Experiment gives FeO (cubic, Fm-3m) a shear modulus of 46.8 GPa (single crystal, isotropic average, zero-pressure intercept of linear fit below 4.7 GPa, GHz ultrasonic interferometry). r2SCAN meta-GGA predicts that iron(II) oxide (FeO) (C2/m, #12) has a modulus of rigidity of 41 GPa and a Young's modulus of 114 GPa.
r2SCAN meta-GGA gives Ru2Ta3 (C2/m, #12) a modulus of rigidity of 98 GPa and a Young's modulus of 261 GPa.
r2SCAN+U gives BeCoAlO4 (P4122) a modulus of rigidity of 160 GPa and a Young's modulus of 391 GPa.
r2SCAN meta-GGA predicts that Sr4Ca2V5MoO18 (P4/mmm) has a modulus of rigidity of 107 GPa and a Young's modulus of 271 GPa.